Simulation summary

crystal; symmetry; system; theory; remark; result
fluorinated m-HfO₂(1̄11), F areal density 18.3 × 10¹⁴ cm⁻²; -; "reaction Hf(PMe3)* + PMe3(g) → Hf(PMe3)2* at a top Hf atom (originally bonded to 6 F; already out on the surface, 6.3 Å from its lattice site), reconstructed surface, 1.31 nm² cell"; r2SCAN+rVV10; "not checked against measurements; a state may be metastable; the surface has many rebuilt forms, and lower ones may exist; the surface is metastable, as it has a lower form"; ΔE of ligand uptake -1.45 eV
HfC; Fm3̄m, no. 225; F in an interstitial position, host C forced off its site and replaced there by F, exposed to 1 bar HF + 1 bar H₂, compound formation suppressed; PBEsol on rescaled r2SCAN geometries; not checked against measurements; "log₁₀ solubility of F (F/host atomic ratio) at 100 °C -44.6; log₁₀ solubility of F (F/host atomic ratio) at 400 °C -26.2; log₁₀ solubility of F (F/host atomic ratio) at 800 °C -17.6"
the gas-phase oxidative addition Ru(Me-amd)2(CO) + HI → RuH(Me-amd)2I(CO); -; Me-amd: N,N'-dimethylacetamidinate; transition-state theory with Eckart tunneling on r2SCAN-D4//ωB97X-D3(BJ); "the same calculation in ωB97M-V missed its lab check on rates; in ωB97M-V at 300 °C it's limited by collisions, so only an upper bound; overstated, as the saddle lies below the reactants; may be far slower at low pressure"; "log10 of the bimolecular rate constant in cm³/(molecule·s) at 100 °C (high-pressure limit) -9.6; log10 of the bimolecular rate constant in cm³/(molecule·s) at 200 °C (high-pressure limit) -9.6; log10 of the bimolecular rate constant in cm³/(molecule·s) at 300 °C (high-pressure limit) -9.5; log10 of the bimolecular rate constant in cm³/(molecule·s) at 400 °C (high-pressure limit) -9.6"
N_Si–H complex near the SiO₂/Si(001) interface (model 3); -; 3.9 angstroms inside the silicon from interface 1; HSE06 hybrid DFT; "one site in one model; not checked against measurements"; defect passivation energy with chemical potentials set by H₂ molecules (Fermi energy at Si midgap, negative if exothermic) -0.99 eV
amorphous mixed oxide of indium, gallium and zinc in the atomic proportions 1:4:1; -; Ga atom (bonded to 4 O at 1.83 to 1.88 Å), defect-free, melt-quenched sample 8; HSE06 on r2SCAN geometries; "such values missed their lab check; a learned potential made the glass"; ⁷¹Ga quadrupole coupling C_Q (eQV_zz/h) -17.4 MHz
OsAl; Pm-3m; K on Os's site, rich limits set by the pure elements or spontaneous vacancies, ignoring other compounds; RPBE on r2SCAN geometries; not checked against measurements; "dissolution energy of K from bulk K (Os-rich) 5.46 eV; dissolution energy of K from bulk K (Al-rich) 4.74 eV"
(101̄0) surface of GaN with one OH bonded to each surface Ga and one H bonded to each surface N; -; recoil ejection of NH from the surface, NH launched as a whole with 8.318 eV along the outward normal, its N having 3 bonds to surface Ga and lying 2.22 Å below the outermost atom, 0.99 nm² surface cell, T = 0 K, single trajectory; r2SCAN molecular dynamics; -; largest displacement of any substrate atom when the NH fragment breaks free of the surface 1.22 Å
Mn substituting for Al at the Σ7 (321)[-111] symmetric tilt grain boundary in CsCl-type RuAl; -; one solute atom per 1.00 nm²; r2SCAN meta-GGA; "not checked against measurements; the host has moments that may be an artifact"; "Rice-Wang change in work of separation per solute atom, solute at its most stable site on either fracture surface (negative if embrittling) 0.08 eV; change in work of separation per unit area (solute at its most stable site on either fracture surface) 0.01 J/m²; free surface segregation energy E_seg (bulk RuAl substitutional reference, solute in its lowest-energy site on either fracture surface, exothermic negative) 0.04 eV"
bond-breaking step that turns adsorbed SiHF₂ into adsorbed SiHF plus fluorine adatom on Si/Ti-terminated Ti₅Si₃(0001); -; -; optB88-vdW//rev-vdW-DF2; "the same calculation in rev-vdW-DF2 missed its lab check; the program warned about an electronic state; the barrier may be too low, as DFT didn't follow the whole path"; forward barrier Ea,fwd, referenced to the adsorbed reactant 0.41 eV
near-interface In dangling bond back-bonded to two As and two O atoms at Al₂O₃ on In-terminated InAs(001); -; 1.0 Å into the InAs from interface 1, the upper cation-terminated (001) face of InAs against Al2O3, total charge 0, reaction: In• + NH3 → In-NH2 + H; r2SCAN + transition-state theory with a kT/h prefactor; "one path at one site in one model; an end point may not be fully relaxed; may include a change elsewhere in the stack; the released atom ends up bonded, not free; not checked against measurements"; "log10 kr (s⁻¹, ZPE-corrected, T = 125 °C) 1.2; log10 kr (s⁻¹, ZPE-corrected, T = 400 °C) 6.2"
CH₄-adsorbed graphite(0001); -; molecularly adsorbed at 0.77 per nm²; rev-vdW-DF2//r2SCAN+rVV10; -; adsorption energy (negative if bound) -0.14 eV
(101̄0) surface of β-Si₃N₄ bearing 4.5 NH₂ and 4.5 NH per square nanometer; -; "band of the Hf-Cl stretch of Cl bonded to Hf (mixed with the wag of NH2 bonded to Si; the higher in wavenumber of 2 such; 2 modes per cell) at the reacting site after the step N-H* + HfCl4 → N-HfCl3* + HCl, cell area 1.3 nm²"; rev-vdW-DF2; "not checked against measurements; the product may have lower forms; less sure, as it couples to atoms that were held"; IR band intensity per simulation cell (electric field along the surface normal) 33 km/mol
h-BN; -; complex formed by O incorporated on the N sublattice and Mg incorporated on the B sublattice, at the measured lattice, charge -1, spin 1/2, about Cs symmetry, nucleus: N with 3 B at 1.43 to 1.48 Å, 1.48 Å from the atom with the most spin, mean of 2 alike; PBEsol on HSE06 geometries; -; "isotropic hyperfine parameter A_iso of ¹⁴N 9.14 MHz; nitrogen-14 anisotropic hyperfine parameter (A∥ − a)/2 1.70 MHz; ¹⁴N nuclear quadrupole coupling constant -0.48 MHz; spin density integrated over the atom's Voronoi cell 0.043 electrons"
the second transition state in the aqueous cleavage of the Si-O bond of Si(OH)2F-OSi(OH)3 (a cluster model of SiO2) by HF; -; "1 further explicit water, etchant at 1 mol/L, associative path; at this point: H transfer"; ωB97M-V/SMD//B3LYP-D4; -; "Wiberg bond index of the Si–O bond to the leaving group 0.66; IAO atomic charge at the Si centre 1.98 e; leaving O atom charge (IAO) -1.03 e"
Ti₂N; P4₂/mnm, no. 136; Cr incorporated on the Ti sublattice; optB86b-vdW on r2SCAN geometries; not checked against measurements; solution energy of Cr relative to bulk Cr and bulk Ti 1.54 eV
vacuum-separated ZrO₂ (210) slab containing 8 cation planes and constructed from the antipolar orthorhombic structure (space group Pbca); -; orientation given for a 10.1 × 5.3 × 5.1 Å bulk cell, each surface carrying 3 adsorbed H₂O per 74 Å²; PBEsol on r2SCAN+rVV10 geometries; the same calculation in r2SCAN+rVV10 missed its lab check; "E_surf (mean of both faces, relative to the crystal and free H2O at 0 K) 0.44 J/m²; average adsorption energy E_ads per H₂O molecule, referenced to the clean slab (negative if favourable) -1.643 eV"